First-principles data

According to r2SCAN meta-GGA, Sr2Al2TiO7 in #113 has a theoretical density of 3.78 g cm⁻³, a signed distance to the hull of all other phases (positive above) of 52 meV/atom and a cohesive energy of the solid of 6.27 eV atom⁻¹.
At the r2SCAN meta-GGA level, Ca3AsP in #62 shows a theoretical density of 2.87 g cm⁻³, a signed distance to the hull of all other phases (positive above) of 14 meV/atom and a cohesive energy of the solid of 3.84 eV atom⁻¹.
According to r²SCAN+rVV10, harmonic, AsF5 in I4/m has a softest optical mode frequency at the Γ point (r2SCAN, negative for an unstable mode) of -99 cm⁻¹, a r2SCAN frequency of the highest-lying Γ phonon before the LO-TO correction of 773 cm⁻¹, a lowest r2SCAN vibrational frequency among modes that double the unit cell (negative for an imaginary mode) of -89 cm⁻¹, a r2SCAN imaginary soft-mode frequency (most negative value, 0 if none) of -99 cm⁻¹ and a highest phonon frequency calculated with r2SCAN of 823 cm⁻¹.
According to r²SCAN+rVV10, Cr2RuSb6 in P21/c has a theoretical density of 7.73 g cm⁻³, a signed distance to the hull of all other phases (positive above) of 12 meV/atom, a cohesive energy of the solid of 3.59 eV atom⁻¹ and a density of states at the Fermi energy of 0.12 per eV per atom.